[r²SCAN+rVV10] bilayer of boron phosphide on MoSSe (S-Mo-Se from the bottom) in AbA Ab stacking, stacking listed bottom to top, anions in uppercase, layers strained to a common in-plane lattice constant (remark: not checked against measurements): energy relative to AbA Bc stacking = 45.72 meV per unit cell, interlayer spacing between the facing atomic planes = 3.795 Å, electrostatic potential step (vacuum above minus below) = 830.4 mV
[RPBE on rescaled r²SCAN geometries] OsSi (osmium monosilicide) (space group #221), free-standing wire, 0.79 nm across and running along [110],, wire stoichiometry Os8Si8, 16 atoms in the 1D unit cell (remark: not checked against measurements): excess energy over the bulk crystal (0 K) = 0.952 eV/atom, excess energy per nominal surface area (0 K) = 2.32 J/m²
[DFT-PBEsol] cluster of 4 Ag atoms on the clean rutile TiO2(110) surface, without surface reaction (remark: the same calculation in r2SCAN+rVV10 missed its lab check; depends on the slab's thickness): energy of the heaped or upright form less the flat-lying form = 0.02 eV
[PBEsol ΔSCF on HSE06 geometries] HfO2/SiO2/Si(110), O atom (bonded to 4 Hf at 2.11 to 2.66 Å; 2.2 Å from the defect's centre; 1.7 Å into the amorphous HfO2 from the SiO2/HfO2 interface nearest the channel's upper face) at an O vacancy (charge +2; 3.5 Å into the amorphous HfO2 from the SiO2/HfO2 interface nearest the channel's upper face) in a stack (remark: atoms' shifts narrowly missed their lab check; one small model of the interface; includes a wider rearrangement of the stack; atoms move off their sites; the defect has rebonded away from its first site; a final state kept from drawing electrons into an empty level): core-level O 1s binding-energy shift (relative to the same atom without the defect) = 0.25 eV, initial-state part of the O 1s shift (relative to the same atom without the defect) = 0.33 eV, final-state (screening) part of the O 1s shift (relative to the same atom without the defect) = -0.08 eV
[rev-vdW-DF2//r²SCAN+rVV10] surface obtained from bare monoclinic WO3(001) by removing 3.7 O per nm² and filling the vacated sites with S, reaction O(surface) + 1/2 S2(g) → S(surface) + 1/2 O2(g), cell area 1.08 nm² (remark: not checked against measurements): mean reaction energy (from zero up to this coverage) = 1.74 eV
[DFT (r2SCAN)] Pb grain-boundary diffusion in the Σ = 11 (113)[1-10] symmetric tilt GB of FCC Rh (remark: this method missed its lab check): segregation energy from its most stable site in bulk Rh (negative if bound) = -0.49 eV
[RPBE//r²SCAN+rVV10] bare a-Al2O3, etch step *AlF2 + HF(g) → *AlF2-F + H (on 1 O), where F is shared with Al (HF splitting its H-F bond; once the site has reacted with 2 HF), at a site with one Al that starts bonded to F at 1.67, F at 1.75, O at 1.87, O at 1.89 and O at 1.94 Å, 1.11 nm² cell (remark: not checked against measurements; a barrierless path may exist; a higher saddle may lie on the way; one patch of a glass that a learned potential made; other bonds change too; the molecule first splits at other atoms; the product isn't quite the equation's; the saddle covers only a later part of the step; the saddle covers only part of the step): reverse barrier (from an intermediate) = 0.41 eV
[DFT (r2SCAN)] amorphous Ga-Zn-O with Ga:Zn = 5:1, O atom (bonded to 2 Ga and 1 Zn; 3.45 Å from the defect) at an O vacancy holding one H (charge -1; as H on metal; the missing O was bonded to 3 Ga; nearest metals Ga at 1.6 Å, Ga at 1.7 Å, Ga at 2.2 Å, Ga at 3.2 Å and Ga at 3.3 Å) (remark: such values missed their lab check; a learned potential made the glass; metals trap two of the electrons; the sign means little, as η is near 1): quadrupole coupling C_Q of ¹⁷O = -4.57 MHz, field-gradient asymmetry η = 0.97
[r²SCAN-D4/SMD//B3LYP-D4 with no outer waters] aqueous conversion of [Bi(NH2OH)(OH)(H2O)6]²⁺ (distorted dodecahedral, singlet, ligand bound by 1 amine N, protonated at O on N) to [Bi(NH2OH)(OH)(H2O)5]²⁺ (pentagonal bipyramidal, singlet, ligand bound by 1 O on N, protonated at amine N), balanced by liquid water; ligand, in any protonation state: hydroxylamine (remark: not checked against measurements): standard Gibbs energy change at 25 °C = -18.7 kJ/mol
[optB88-vdW//rev-vdW-DF2] reaction cyclo[CCCHCHCHCH]* → CCHCHCHCHC* on Mo/Si-terminated tetragonal MoSi2(110) (remark: the same calculation in rev-vdW-DF2 missed its lab check): activation barrier from the adsorbed reactant = 2.06 eV
[DFT (r2SCAN)] Ag (silver) (space group #225), unsupported (111) film with a thickness of 1.19 nm, made, 5-atomic-layer slab, ordered H adsorption on the top side at a coverage of 6.9 × 10¹⁴ atoms/cm² (remark: not checked against measurements; the adsorbed layer is unstable against desorbing as molecules): adsorption energy per H atom (against ½ H2, negative if bound, without zero-point energy) = 0.13 eV
[transition-state theory on HSE06-D3(BJ)//r²SCAN+rVV10] β-Si3N4(0001) with OH and NH coverages of 6.0 and 6.0 nm⁻², etch step (*N)2(*NH)Si(OH) + H2O(g) → (*N)(*NH)Si(OH)2 + *NH (H2O breaking the Si-N back bond (to *N), with a neighbouring group of the surface as the proton's relay), in-plane cell area of 1.50 nm² (remark: r2SCAN+rVV10 missed its lab check on barriers; the saddle may be that of another motion; the surface is metastable, as it has a lower form): log10 of the rate of crossing the barrier in s⁻¹ (from the gas at 1 Torr, per free site, 25 °C) = -25.2, log10 of the rate of crossing the barrier in s⁻¹ (from the gas at 1 Torr, per free site, 250 °C) = -13.7, log10 of the rate of crossing the barrier in s⁻¹ (from the gas at 1 Torr, per free site, 600 °C) = -7.5, log10 of the rate constant of crossing the barrier in s⁻¹ (from the adsorbed state, 25 °C) = -23.1, log10 of the rate constant of crossing the barrier in s⁻¹ (from the adsorbed state, 250 °C) = -8.0, log10 of the rate constant of crossing the barrier in s⁻¹ (from the adsorbed state, 600 °C) = 0.0
[HSE06 on r²SCAN geometries] amorphous InGaZnO4 with a low mass density of 5.53 g cm⁻³, In atom (neighbours O at 2.06, 2.11, 2.19 and 2.28 Å; H at 1.80 Å; nearest metal Ga at 3.23 Å; 1.8 Å from the defect) at an O vacancy holding one H (charge 0; as H on metal; the missing O was bonded to 4 In; nearest metals In at 2.2 Å, In at 2.3 Å, In at 2.6 Å, In at 2.7 Å and Ga at 3.6 Å) (remark: a learned potential made the glass; this form is never the stable one in HSE06): net s spin on the atom (in its PAW sphere) = 0.013 electrons, net p spin on the atom (in its PAW sphere) = 0.011 electrons, net d spin on the atom (in its PAW sphere) = 0.002 electrons
[rev-vdW-DF2] bare Mo(110) surface, band of the rock of CH3 bonded to O (2 modes per cell) at the reacting site before the step OMe* + H* → MeOH (earlier: MeOH dissociates at a bond to H), simulation cell of 1.1 nm² (remark: not checked against measurements): infrared intensity (per cell, field normal to the surface) = 0.2 km/mol
[PBEsol on HSE06 geometries] rutile GeO2 (space group P42/mnm), Co on Ge's site, charge -2, spin 3/2, about D2h symmetry, nucleus: Co with 6 O at 2.01 Å, part of the defect and with the most spin (remark: not checked against measurements): quadrupole coupling eQVzz/h of ⁵⁹Co = -147 MHz
[DFT (r2SCAN)] an extra Cl atom in amorphous W36Si14N50, in one cell, at the highest saddle of the easiest endless path, with nearby atoms N 2.33, W 2.34, N 2.48, W 2.77, W 2.88 Å away, without zero-point energy (remark: not checked against measurements; a cell of the glass isn't fully settled; the settled glass's own saddles weren't calculated, which makes the barrier unsure; for H in metallic glasses such barriers are mostly above the measured ones; a learned potential made the glass): activation energy of permeation (per atom, from Cl2 gas) = 3.35 eV, activation energy of diffusion = 4.48 eV